First-principles data

compound  symmetry  theory  formation enthalpy [eV/atom]
YNbO4  P21  GGA-PBE  -3.1